Computed values

GGA-PBEsol gives a single ruthenium adatom on two pseudomorphic layers of Mo on Ru(0001) (remark: the same calculation in r2SCAN+rVV10 missed its lab check on metal adatoms; the adatom is partly embedded, or the surface buckles under it; the added element's arrangement is assumed) an Eb of the adatom relative to the free atom (negative = bound) of -6.857 eV.

r2SCAN+rVV10 gives a single Mg adatom on monolayer WSe2 (remark: this method missed its lab check on metal adatoms) an Eb of the adatom relative to the free atom (negative = bound) of -0.261 eV.

r2SCAN+rVV10 gives Ti single adatom on anatase TiO2 (101), no adsorbates (remark: this method missed its lab check on metal adatoms; the adatom is metastable, as it's lower once it enters or rearranges the surface) an Eb of the adatom relative to the free atom (negative = bound) of -5.418 eV.

RPBE predicts that a single titanium atom on the (110) face of aluminum (remark: the same calculation in r2SCAN+rVV10 missed its lab check on metal adatoms; the adatom is metastable, as it's lower once it enters or rearranges the surface) has an Eb of the adatom relative to the free atom (negative = bound) of -4.129 eV.

GGA-PBEsol predicts that one cobalt atom adsorbed on a 1T-phase ZrS2 monolayer (remark: the same calculation in r2SCAN+rVV10 missed its lab check on metal adatoms) has an Eb of the adatom relative to the free atom (negative = bound) of -5.167 eV.

RPBE predicts that a single Co adatom on Rh(111) under 1.5% of biaxial tension (remark: the same calculation in r2SCAN+rVV10 missed its lab check on metal adatoms) has an Eb of the adatom relative to the free atom (negative = bound) of -3.259 eV.

r2SCAN+rVV10 gives a single Ga adatom on monolayer 1T-PtSe2 (remark: this method missed its lab check on metal adatoms; may depend on the cell and k-mesh) an Eb of the adatom relative to the free atom (negative = bound) of -1.840 eV.

GGA-PBEsol gives an isolated Ir adatom on Ag(111) under 3% biaxial tensile strain (remark: the same calculation in r2SCAN+rVV10 missed its lab check on metal adatoms; functionals disagree on its spin) an Eb of the adatom relative to the free atom (negative = bound) of -3.975 eV.

HSE06+D3(BJ)//r2SCAN+rVV10 gives an individual bismuth atom adsorbed on Si(111) whose outermost atoms are each terminated by one fluorine atom (remark: the same calculation in r2SCAN+rVV10 missed its lab check on metal adatoms; the adatom is metastable, as it's lower once it enters or rearranges the surface; an idealized termination) an Eb of the adatom relative to the free atom (negative = bound) of -0.218 eV.

GGA-PBEsol gives a single vanadium atom on the (110) face of copper (remark: the same calculation in r2SCAN+rVV10 missed its lab check on metal adatoms; the adatom is metastable, as it's lower once it enters or rearranges the surface) an Eb of the adatom relative to the free atom (negative = bound) of -3.989 eV.

r2SCAN+rVV10 gives a single Ti adatom on clean InAs(110) (remark: this method missed its lab check on metal adatoms; the adatom is metastable, as it's lower once it enters or rearranges the surface; it lies within the top layers, so is no ordinary adatom; functionals disagree on its spin) an Eb of the adatom relative to the free atom (negative = bound) of -3.468 eV.

RPBE gives a single cobalt adatom on cobalt (0001) with a quarter-monolayer chlorine coverage (remark: the same calculation in r2SCAN+rVV10 missed its lab check on metal adatoms; the adatom is only metastable, as it can enter the surface; the adatom is metastable, as it's lower once it enters or rearranges the surface; the added element's arrangement is assumed) an Eb of the adatom relative to the free atom (negative = bound) of -3.406 eV.

rev-vdW-DF2 gives a single Pd adatom on clean NiAl(110) (remark: the same calculation in r2SCAN+rVV10 missed its lab check on metal adatoms) an Eb of the adatom relative to the free atom (negative = bound) of -3.886 eV.

HSE06+D3(BJ)//r2SCAN+rVV10 gives a single Ta adatom on bare Ge(100), with buckled dimers (p(2×2)) (remark: the same calculation in r2SCAN+rVV10 missed its lab check on metal adatoms; it lies within the top layers, so is no ordinary adatom; the program warned about an electronic state) an Eb of the adatom relative to the free atom (negative = bound) of -6.294 eV.

GGA-PBEsol gives a single Cu adatom on monolayer h-BN under 1.5% of biaxial tension (remark: the same calculation in r2SCAN+rVV10 missed its lab check on metal adatoms) an Eb of the adatom relative to the free atom (negative = bound) of -0.517 eV.

r2SCAN+rVV10 gives isolated Ti(ads) on biaxially strained Mo(110) (ε = −3%, compressive) (remark: this method missed its lab check on metal adatoms) an Eb of the adatom relative to the free atom (negative = bound) of -4.830 eV.